We ran r²SCAN0 on a substitutional Bi impurity at the Fe site in LiLa2FeO6 (R-3, #148) (1-in-4 replacement) (remark: not the ground state) and found that its calculated widest gap near the Fermi level is 3.280 eV, its calculated gap between filled and empty levels is 3.280 eV, its net spin moment of the cell is 9 μB and its largest spin moment on one atom is 2.873 μB.

We ran HSE06 on a substitutional Si impurity at the C site in eitelite Na2MgC2O6 (1-in-8 replacement) and found that its calculated widest gap near the Fermi level is 6.422 eV and its calculated gap between filled and empty levels is 6.422 eV.